LDA gives BaSn2Te3 (P-1) (remark: doubtful) a hole effective mass mh* harmonically averaged over directions of 0.162 m_0.

PBEsol gives BaPdO3 (P6_3mc) (remark: doubtful) a hole effective mass mh* harmonically averaged over directions of 3.161 m_0.